Simulation summary

We ran TPSS on CdAgLiSiSe3Te (#1) (remark: doubtful: it includes the strain energy of another functional's geometry) and found that its enthalpy of mixing ΔH_mix from the Cm end members Ag2CdSiSe3Te and Li2CdSiSe3Te is -2.429 meV atom⁻¹.